Calculated properties

Ag2GaBSe4 (I-4), Si dopant on a Ga site
functional: r2SCAN with HSE06 band edges
0–0 transition energy for hole capture starting from charge state -1: 1.34 eV
lattice relaxation energy for hole capture by the -1 charge state: 0.52 eV
emission peak energy for radiative hole capture in charge state -1: 0.81 eV
full width at half maximum of the emission band at 300 K for hole capture at charge -1: 0.40 eV